Calculations on the reaction EtCpH* → (EtCp)* + H* on Si-terminated NiSi2(111) precovered with 13.0 Si per nm² (1.15 nm² cell, EtCpH: 1-ethylcyclopentadiene) with harmonic transition-state theory on optB88-vdW//rev-vdW-DF2 (remark: the same calculation in rev-vdW-DF2 missed its lab check on clean surfaces' barriers; the surface itself rearranges; the barrier may be too high, as the path starts above the reactants' lowest state) yield a log10 of the rate constant of the forward reaction in s⁻¹ at 200 °C of -0.8, a log10 of the rate constant of the forward reaction in s⁻¹ at 300 °C of 1.9 and a log10 of the rate constant of the forward reaction in s⁻¹ at 400 °C of 3.8.
Calculations on the loss of one H atom from adsorbed HCHO to the Rh(111) surface, leaving HCO* and H*, at a CH2CHCH2 precoverage of 3.0 per nm² (in-plane cell area 1.01 nm²) with harmonic transition-state theory on r2SCAN+rVV10//rev-vdW-DF2 (remark: the same calculation in rev-vdW-DF2 missed its lab check on clean surfaces' barriers; the slab's lower magnetic state isn't used) yield a log10 of the rate constant of the forward reaction in s⁻¹ at 200 °C of 13.0, a log10 of the rate constant of the forward reaction in s⁻¹ at 300 °C of 13.1, a log10 of the rate constant of the forward reaction in s⁻¹ at 400 °C of 13.1 and a log₁₀(k_−1/s⁻¹), reverse step, per site with θ = 1 for each reacting adsorbate, T = 300 °C of 6.3.
With harmonic transition-state theory on optB88-vdW//rev-vdW-DF2, we obtain for CH3CH(CH3)NC(CH)NCH(CH3)CH3(ads) → CH3CH(CH3)NC(C)NCH(CH3)CH3(ads) + H(ads) on CoSi2(110) with mixed Co/Si termination (remark: the same calculation in rev-vdW-DF2 missed its lab check on barriers) a log10 of the rate constant of the forward reaction in s⁻¹ at 200 °C of 9.6, a log10 of the rate constant of the forward reaction in s⁻¹ at 300 °C of 10.2, a log10 of the rate constant of the forward reaction in s⁻¹ at 400 °C of 10.7 and a log₁₀(k_−1/s⁻¹), reverse step, per site with θ = 1 for each reacting adsorbate, T = 300 °C of 9.5.
Calculations on the reaction Ru(cymene)(chd)* → Ru(cyclo[C(CH(CH2)(CH3))CHCHC(CH3)CHCH])(chd)* + H* on Ru(10-15) precovered with 11.8 H per nm² (1.69 nm² cell, chd: 1,3-cyclohexadiene, cymene: p-cymene) with harmonic transition-state theory on rev-vdW-DF2 (remark: this method missed its lab check on clean surfaces' barriers; an adsorbate's ring lies on the surface, and has nearly left its metal; an adsorbed state may be short-lived; it may split as it lands; the barrier may be far too high, as the path may not begin at the reactant's lowest pose; may be too fast, as any rise to the separated fragments isn't counted) yield a log10 of the rate constant of the forward reaction in s⁻¹ at 200 °C of 0.8, a log10 of the rate constant of the forward reaction in s⁻¹ at 300 °C of 2.7 and a log10 of the rate constant of the forward reaction in s⁻¹ at 400 °C of 4.1.
With harmonic transition-state theory on r2SCAN+rVV10//rev-vdW-DF2, we obtain for the reaction ZrHCpCl2* + H* → ZrCpCl2* + H2* on Al-terminated D023-ZrAl3(110) (remark: the same calculation in rev-vdW-DF2 missed its lab check on barriers; a lower minimum lies just before the saddle) a log10 of the forward rate constant in s⁻¹ at 200 °C, per site at unit coverages of -2.1, a log10 of the forward rate constant in s⁻¹ at 300 °C, per site at unit coverages of 0.6 and a log10 of the forward rate constant in s⁻¹ at 400 °C, per site at unit coverages of 2.6.
With harmonic transition-state theory on r2SCAN+rVV10//rev-vdW-DF2, we obtain for the reaction SiClN(C(CH3)(NCH(CH3)2))(CH(CH3)2)* → SiN(C(CH3)(NCH(CH3)2))(CH(CH3)2)* + Cl* on Ni/Si-terminated NiSi(010) (axes b < a < c) (remark: the same calculation in rev-vdW-DF2 missed its lab check on barriers) a log10 of the rate constant of the forward reaction in s⁻¹ at 200 °C of 6.6, a log10 of the rate constant of the forward reaction in s⁻¹ at 300 °C of 7.7 and a log10 of the rate constant of the forward reaction in s⁻¹ at 400 °C of 8.4.
With harmonic transition-state theory on r2SCAN+rVV10//rev-vdW-DF2, we obtain for the reaction Ti(CH3)(NH3)Cp2* → Ti(CH3)Cp2* + NH3* on N/Ti-terminated TiN(100) (remark: the same calculation in rev-vdW-DF2 missed its lab check on barriers) a log10 of the rate constant of the forward reaction in s⁻¹ at 200 °C of 10.6, a log10 of the rate constant of the forward reaction in s⁻¹ at 300 °C of 11.2, a log10 of the rate constant of the forward reaction in s⁻¹ at 400 °C of 11.5 and a log₁₀(k_−1/s⁻¹), reverse step, per site with θ = 1 for each reacting adsorbate, T = 300 °C of 2.0.
Calculations on the elementary step CH2CH(CH2)O* + O* → CH2CH(CH)O* + OH* on Pt(111) with harmonic transition-state theory on rev-vdW-DF2 (remark: this method missed its lab check on barriers) yield a log10 of the forward rate constant in s⁻¹ at 200 °C, per site at unit coverages of 0.2, a log10 of the forward rate constant in s⁻¹ at 300 °C, per site at unit coverages of 2.4, a log10 of the forward rate constant in s⁻¹ at 400 °C, per site at unit coverages of 4.0 and a log₁₀(k_−1/s⁻¹), reverse step, per site with θ = 1 for each reacting adsorbate, T = 300 °C of 7.2.
Calculations on the reaction HfCp2(NH)Cl2* → Hf(HCl)Cp2NCl* on Hf/N-terminated HfN(100) with harmonic transition-state theory on rev-vdW-DF2 (remark: this method missed its lab check on barriers; the path's real top is probably higher; probably too high; only an estimate, as no saddle converged) yield a log10 of the rate constant of the forward reaction in s⁻¹ at 200 °C of -18.0, a log10 of the rate constant of the forward reaction in s⁻¹ at 300 °C of -12.3, a log10 of the rate constant of the forward reaction in s⁻¹ at 400 °C of -8.3 and a log10 of the reverse rate coefficient in s⁻¹ at 300 °C of 8.5.
Calculations on Al(N(CH3)2)2(ads) + CuCl(ads) → Al(N(CH3)2)2Cl(ads) + Cu(ads) on η2-CuAl(001) with mixed Al/Cu termination, axes b < c < a with harmonic transition-state theory on r2SCAN+rVV10//rev-vdW-DF2 (remark: the same calculation in rev-vdW-DF2 missed its lab check on barriers) yield a log10 of the forward rate constant in s⁻¹ at 200 °C, per site at unit coverages of 0.5, a log10 of the forward rate constant in s⁻¹ at 300 °C, per site at unit coverages of 2.6, a log10 of the forward rate constant in s⁻¹ at 400 °C, per site at unit coverages of 4.2 and a log₁₀(k_−1/s⁻¹), reverse step, per site with θ = 1 for each reacting adsorbate, T = 300 °C of 5.5.
Calculations on the surface step Al(CH3)3(ads) → Al(CH3)2(ads) + CH3(ads) on Al/Co-terminated CoAl(110) with a preadsorbed CH2CHCH2 coverage of 3.3 nm⁻² (in-plane cell area 0.91 nm²) with harmonic transition-state theory on optB88-vdW//rev-vdW-DF2 (remark: the same calculation in rev-vdW-DF2 missed its lab check on clean surfaces' barriers; only an estimate, as no saddle converged; DFT didn't follow the whole path) yield a log10 of the rate constant of the forward reaction in s⁻¹ at 200 °C of 6.4, a log10 of the rate constant of the forward reaction in s⁻¹ at 300 °C of 7.4, a log10 of the rate constant of the forward reaction in s⁻¹ at 400 °C of 8.1, a log₁₀(k_−1/s⁻¹), reverse step, per site with θ = 1 for each reacting adsorbate, T = 300 °C of -2.4 and a log10(reaction probability per collision from the gas) at 300 °C, site blocking by the layer ignored of -5.3.
Calculations on the reaction SiH3N(CH3)2* → SiH2N(CH3)2* + H* on Ni-terminated δ-Ni2Si(100) (axes b < a < c) precovered with 3.8 N(CH3)2 per nm² (1.05 nm² cell) with harmonic transition-state theory on optB88-vdW//rev-vdW-DF2 (remark: the same calculation in rev-vdW-DF2 missed its lab check on clean surfaces' barriers; the surface itself rearranges; the layer rearranges into a higher form than its reference, and a lower one may exist; may be too fast, as any rise to the separated fragments isn't counted) yield a log10 of the rate constant of the forward reaction in s⁻¹ at 200 °C of 12.0, a log10 of the rate constant of the forward reaction in s⁻¹ at 300 °C of 12.2, a log10 of the rate constant of the forward reaction in s⁻¹ at 400 °C of 12.4 and a log10(reaction probability per collision from the gas) at 300 °C, site blocking by the layer ignored of 0.0.
With harmonic transition-state theory on r2SCAN+rVV10//rev-vdW-DF2, we obtain for the reaction Rh(CH2CHCH2)(CO)2* → Rh(CH2CHCH)(CO)2* + H* on Si-terminated MnP-type RhSi(011) (axes b < a < c) precovered with 3.8 N(CH3)2 per nm² (in-plane cell area 1.58 nm²) (remark: the same calculation in rev-vdW-DF2 missed its lab check on clean surfaces' barriers; may be too fast, as any rise to the separated fragments isn't counted) a log10 of the rate constant of the forward reaction in s⁻¹ at 200 °C of -4.7, a log10 of the rate constant of the forward reaction in s⁻¹ at 300 °C of -1.5, a log10 of the rate constant of the forward reaction in s⁻¹ at 400 °C of 0.8 and a log10(reaction probability per collision from the gas) at 300 °C, site blocking by the layer ignored of -0.2.
Calculations on the reaction Mo((CH3)3CN)2Cl2* → Mo((CH3)3CN)2Cl* + Cl* on Mo(110) precovered with 5.7 CH3 per nm² (in-plane cell area 1.75 nm²) with harmonic transition-state theory on rev-vdW-DF2 (remark: this method missed its lab check on clean surfaces' barriers; a ligand has nearly left the adsorbed molecule; the saddle has no imaginary mode on a rigid slab; may be too fast, as any rise to the separated fragments isn't counted) yield a log10 of the rate constant of the forward reaction in s⁻¹ at 200 °C of 10.0, a log10 of the rate constant of the forward reaction in s⁻¹ at 300 °C of 10.4 and a log10 of the rate constant of the forward reaction in s⁻¹ at 400 °C of 10.7.
With harmonic transition-state theory on rev-vdW-DF2, we obtain for the reaction AlI3* → AlI2* + I* on Al/Ni-terminated NiAl(110) precovered with 1.2 iPr-dad per nm² (1.64 nm² cell, iPr-dad: 1,4-diisopropyl-1,4-diazabutadiene) (remark: this method missed its lab check on clean surfaces' barriers; an adsorbed state may be short-lived; an earlier saddle may be higher; may be too fast, as any rise to the separated fragments isn't counted) a log10 of the rate constant of the forward reaction in s⁻¹ at 200 °C of 10.7, a log10 of the rate constant of the forward reaction in s⁻¹ at 300 °C of 11.0 and a log10 of the rate constant of the forward reaction in s⁻¹ at 400 °C of 11.1.
With harmonic transition-state theory on r2SCAN+rVV10//rev-vdW-DF2, we obtain for SiHBr* → SiBr* + H* on Si-terminated HfSi(210) (b < c < a) (remark: the same calculation in rev-vdW-DF2 missed its lab check on barriers) a log10 of the rate constant of the forward reaction in s⁻¹ at 200 °C of 7.9, a log10 of the rate constant of the forward reaction in s⁻¹ at 300 °C of 8.8, a log10 of the rate constant of the forward reaction in s⁻¹ at 400 °C of 9.5 and a log₁₀(k_−1/s⁻¹), reverse step, per site with θ = 1 for each reacting adsorbate, T = 300 °C of 10.8.
Calculations on the reaction Pt(MeCp)(CH3)2* → Pt(CH3)2* + (MeCp)* on Si-terminated PtSi(011) (axes b < a < c) with harmonic transition-state theory on rev-vdW-DF2 (remark: this method missed its lab check on barriers) yield a log10 of the rate constant of the forward reaction in s⁻¹ at 200 °C of 10.0, a log10 of the rate constant of the forward reaction in s⁻¹ at 300 °C of 10.5 and a log10 of the rate constant of the forward reaction in s⁻¹ at 400 °C of 10.9.
Calculations on dissociation of adsorbed SiH3OCH(CH3)2 into adsorbed CH3CH(CH3)O and SiH3 on Si/Ti-terminated C54-TiSi2(131) (axis setting a < b < c) with harmonic transition-state theory on RPBE//rev-vdW-DF2 (remark: no saddle, as the path falls straight to the products) yield a log10 of the rate constant of the forward reaction in s⁻¹ at 200 °C of 13.0, a log10 of the rate constant of the forward reaction in s⁻¹ at 300 °C of 12.9, a log10 of the rate constant of the forward reaction in s⁻¹ at 400 °C of 12.9, a log₁₀(k_−1/s⁻¹), reverse step, per site with θ = 1 for each reacting adsorbate, T = 300 °C of 3.6 and a log10 of the reactive sticking probability at 300 °C of -0.1.
With harmonic transition-state theory on RPBE//rev-vdW-DF2, we obtain for the reaction Al(CH3CH(CH2)CH3)3* → Al(CH3CH(CH2)CH3)2* + CH3CH(CH2)CH3* on Al-terminated θ-CuAl2(001) (remark: no saddle, as the path falls straight to the products; the reactant is unbound in this method, so this means little) a log10 of the rate constant of the forward reaction in s⁻¹ at 200 °C of 7.0, a log10 of the rate constant of the forward reaction in s⁻¹ at 300 °C of 7.9 and a log10 of the rate constant of the forward reaction in s⁻¹ at 400 °C of 8.5.
With harmonic transition-state theory on r2SCAN+rVV10//rev-vdW-DF2, we obtain for the elementary step CHCHCCHCH* + O* → CHCHCCHC* + OH* on Ir(100) (remark: the same calculation in rev-vdW-DF2 missed its lab check on barriers; a lower minimum lies just before the saddle) a log10 of the forward rate constant in s⁻¹ at 200 °C, per site at unit coverages of 6.9, a log10 of the forward rate constant in s⁻¹ at 300 °C, per site at unit coverages of 7.9 and a log10 of the forward rate constant in s⁻¹ at 400 °C, per site at unit coverages of 8.6.
Calculations on the reaction Ru(cyclo[CH2CHCHCHCHCH])(CO)3* → Ru(CO)3* + cyclo[CH2CHCHCHCHCH]* on Ru/Si-terminated CsCl-type RuSi(110) with harmonic transition-state theory on optB88-vdW//rev-vdW-DF2 (remark: the same calculation in rev-vdW-DF2 missed its lab check on barriers; an adsorbate's ring lies on the surface, and has nearly left its metal; only an estimate, as no saddle converged) yield a log10 of the rate constant of the forward reaction in s⁻¹ at 200 °C of 9.1, a log10 of the rate constant of the forward reaction in s⁻¹ at 300 °C of 9.9 and a log10 of the rate constant of the forward reaction in s⁻¹ at 400 °C of 10.4.
Calculations on the surface step Al(CH3)2Cl(ads) → Al(CH3)Cl(ads) + CH3(ads) on Al/Rh-terminated RhAl(110) with a preadsorbed PF3 coverage of 3.0 nm⁻² (in-plane cell area 1.01 nm²) with harmonic transition-state theory on optB88-vdW//rev-vdW-DF2 (remark: the same calculation in rev-vdW-DF2 missed its lab check on clean surfaces' barriers; may be too fast, as any rise to the separated fragments isn't counted) yield a log10 of the rate constant of the forward reaction in s⁻¹ at 200 °C of 12.2, a log10 of the rate constant of the forward reaction in s⁻¹ at 300 °C of 12.3, a log10 of the rate constant of the forward reaction in s⁻¹ at 400 °C of 12.3 and a log10(reaction probability per collision from the gas) at 300 °C, site blocking by the layer ignored of 0.0.
With harmonic transition-state theory on rev-vdW-DF2, we obtain for the reaction Al(CH3CH(CH2)CH3)3* → Al(CH3CH(CH2)CH3)2* + CH3CH(CH2)CH3* on Al/Sc-terminated Al3Sc(111) precovered with 2.0 (MeCp) per nm² (in-plane cell area 2.03 nm²) (remark: this method missed its lab check on clean surfaces' barriers; the surface itself rearranges; may be too fast, as any rise to the separated fragments isn't counted) a log10 of the rate constant of the forward reaction in s⁻¹ at 200 °C of 7.6, a log10 of the rate constant of the forward reaction in s⁻¹ at 300 °C of 8.4 and a log10 of the rate constant of the forward reaction in s⁻¹ at 400 °C of 8.9.
With harmonic transition-state theory on RPBE//rev-vdW-DF2, we obtain for CH3C(CH3)NCHCH* dissociation to CH3C(CH3)N* + C2H2* on Ni2Al3(10-11)-Al a log10 of the rate constant of the forward reaction in s⁻¹ at 200 °C of 8.3, a log10 of the rate constant of the forward reaction in s⁻¹ at 300 °C of 9.5, a log10 of the rate constant of the forward reaction in s⁻¹ at 400 °C of 10.3 and a log₁₀(k_−1/s⁻¹), reverse step, per site with θ = 1 for each reacting adsorbate, T = 300 °C of 1.5.
Calculations on SiClOCH3* → SiOCH3* + Cl* on Si-terminated ZrSi2(021) (c < a < b) with harmonic transition-state theory on r2SCAN+rVV10//rev-vdW-DF2 (remark: the same calculation in rev-vdW-DF2 missed its lab check on barriers) yield a log10 of the rate constant of the forward reaction in s⁻¹ at 200 °C of 6.3, a log10 of the rate constant of the forward reaction in s⁻¹ at 300 °C of 7.4, a log10 of the rate constant of the forward reaction in s⁻¹ at 400 °C of 8.2 and a log₁₀(k_−1/s⁻¹), reverse step, per site with θ = 1 for each reacting adsorbate, T = 300 °C of 1.0.
Calculations on the reaction WO2Cl2* → WO2Cl* + Cl* on Si-terminated tetragonal WSi2(112) precovered with 12.9 O per nm² (1.24 nm² cell) with harmonic transition-state theory on r2SCAN+rVV10//rev-vdW-DF2 (remark: the same calculation in rev-vdW-DF2 missed its lab check on clean surfaces' barriers; the surface itself rearranges; an adsorbed state may be short-lived; it may split as it lands; may include a further rebuilding of the surface) yield a log10 of the rate constant of the forward reaction in s⁻¹ at 200 °C of 0.4, a log10 of the rate constant of the forward reaction in s⁻¹ at 300 °C of 2.4 and a log10 of the rate constant of the forward reaction in s⁻¹ at 400 °C of 3.8.
With harmonic transition-state theory on rev-vdW-DF2, we obtain for the surface reaction MoBr3_ads → MoBr2_ads + Br_ads on tetragonal MoSi2(110) terminated by both Mo and Si atoms (remark: this method missed its lab check on barriers; no saddle, and the path may rise further) a log10 of the rate constant of the forward reaction in s⁻¹ at 200 °C of 11.7, a log10 of the rate constant of the forward reaction in s⁻¹ at 300 °C of 11.8, a log10 of the rate constant of the forward reaction in s⁻¹ at 400 °C of 11.9 and a log₁₀(k_−1/s⁻¹), reverse step, per site with θ = 1 for each reacting adsorbate, T = 300 °C of 12.5.